DFT results

bilayer of GaSe-type In2SSe (S-In-In-Se from the bottom) in AbbA AccA stacking, stacking listed bottom to top, anions in uppercase by rev-vdW-DF2 (remark: not checked against measurements; sensitive to the choice of valence shells) -> energy vs. the AbbA BaaB stacking 82.02 meV per unit cell, d_int (distance between the layers' facing atomic planes) 3.717 Å